We ran DFT-r2SCAN on NbPdSi in Pnma (-1.2% biaxial strain in the (010) plane) (remark: doubtful: the average over energy may be far from the value at the Fermi level itself, and can even change the other way) and found that its DOS within ~0.4 eV of E_F is 0.529 states/eV per atom.
When Pt3CoFe2 in #65 (external pressure of 10 GPa) is calculated with DFT-r2SCAN, the DOS within ~0.4 eV of E_F is 0.622 states/eV per atom, the spin polarization around the Fermi energy is -51.71 % and the maximum local spin moment is 3.268 Bohr magnetons.
We ran DFT-r2SCAN on W5Mn in #65 (↑↓↑↓ spin stacking of (010) planes) and found that its DOS within ~0.4 eV of E_F is 0.635 states/eV per atom and its maximum local spin moment is 2.651 Bohr magnetons.
When NbMo3Se6Te2 in P3m1 (at 6 GPa) is calculated with HSE06+D3(BJ), the DOS within ~0.4 eV of E_F is 0.225 states/eV per atom.
We ran N12 on Cs4CrGeBr12 in R-3m (+3% uniaxial strain along [0001]) and found that its DOS within ~0.4 eV of E_F is 0.862 states/eV per atom, its spin polarization around the Fermi energy is 26.45 % and its maximum local spin moment is 2.261 Bohr magnetons.
We ran DFT-HSE06 on Pb6GeSi5 in P3m1 and found that its DOS within ~0.4 eV of E_F is 0.214 states/eV per atom.
We ran HSE03 on PtPdLaGe2 in #22 (ordered, space group I-4m2) and found that its DOS within ~0.4 eV of E_F is 0.490 states/eV per atom.
When Zr4NO in I41md (-2% uniaxial strain along [001]) is calculated with TPSS (remark: doubtful: the average over energy may be far from the value at the Fermi level itself, and can even change the other way), the DOS within ~0.4 eV of E_F is 0.498 states/eV per atom.
When Al6Cu5 in #71 is calculated with DFT-r2SCAN, the DOS within ~0.4 eV of E_F is 0.241 states/eV per atom.
We ran TM on HfSnPt2S8 in P2/m (+2% biaxial strain in the (001) plane, other dimensions held) and found that its DOS within ~0.4 eV of E_F is 0.222 states/eV per atom.
When CaFeNiSi2 in C2 is calculated with vdW-DF2, the DOS within ~0.4 eV of E_F is 0.593 states/eV per atom.
We ran DFT-r2SCAN on Pd9MoTa2 in #123 ((001) in-plane biaxial strain of +1.2%) and found that its DOS within ~0.4 eV of E_F is 0.669 states/eV per atom, its spin polarization around the Fermi energy is 39.22 % and its maximum local spin moment is 2.625 Bohr magnetons.
When TaIr3Al2 in P63/mmc is calculated with DFT-PBEsol, the DOS within ~0.4 eV of E_F is 0.427 states/eV per atom, the Hill-averaged shear modulus G_H is 106.1 GPa, the Young's modulus (Voigt–Reuss–Hill average) is 278.5 GPa, the stiffness matrix element C11 is 415.5 GPa, the stiffness matrix element C12 is 196.9 GPa and the stiffness matrix element C13 is 161.8 GPa.
We ran r2SCAN+SOC on Sn6AuAg2Ni3Pd3 in #146 and found that its DOS within ~0.4 eV of E_F is 0.336 states/eV per atom.
When SnGa5Ba5 in #187 ((0001) in-plane biaxial strain of +1.2%) is calculated with HSEsol+SOC, the DOS within ~0.4 eV of E_F is 0.319 states/eV per atom.
When PdNiCo10Mn8 in #139 (external pressure of 2.5 GPa) is calculated with DFT-PBEsol, the DOS within ~0.4 eV of E_F is 1.133 states/eV per atom, the spin polarization around the Fermi energy is 26.64 % and the maximum local spin moment is 2.679 Bohr magnetons.
When InCo6O8 in #225 is calculated with PBEsol+SOC, the DOS within ~0.4 eV of E_F is 1.064 states/eV per atom, the maximum local spin moment is 1.116 Bohr magnetons and the maximum absolute site-resolved orbital moment m_orb is 0.137 Bohr magnetons.
We ran DFT-r2SCAN on Al6CoRu4Fe in #38 (remark: not the ground state) and found that its DOS within ~0.4 eV of E_F is 0.528 states/eV per atom, its spin polarization around the Fermi energy is -37.82 % and its maximum local spin moment is 2.518 Bohr magnetons.
When La2YMn4Sn4 in Immm is calculated with PBEsol+SOC (remark: not the ground state), the DOS within ~0.4 eV of E_F is 1.012 states/eV per atom, the maximum local spin moment is 3.254 Bohr magnetons and the maximum absolute site-resolved orbital moment m_orb is 0.017 Bohr magnetons.
When Ti4GeN2 in #63 (+3% strain along [100], no Poisson relaxation) is calculated with DFT-PBEsol, the DOS within ~0.4 eV of E_F is 0.485 states/eV per atom.
When Pd8LuLa3Cd4 in #166 is calculated with DFT-r2SCAN, the DOS within ~0.4 eV of E_F is 0.453 states/eV per atom.
We ran DFT (LDA) on MnBPb in #11 (up-down-up-down spin configuration) and found that its DOS within ~0.4 eV of E_F is 0.683 states/eV per atom, its maximum local spin moment is 2.210 Bohr magnetons and its energy relative to the ferromagnetically initialized state is -41.29 meV per Mn atom.
When Mn2CAs2O2 in #12 is calculated with r2SCAN+rVV10, the DOS within ~0.4 eV of E_F is 0.234 states/eV per atom and the maximum local spin moment is 4.287 Bohr magnetons.
When HfZr2Pt4Ge2Si2 in Immm is calculated with HSEsol, the DOS within ~0.4 eV of E_F is 0.185 states/eV per atom.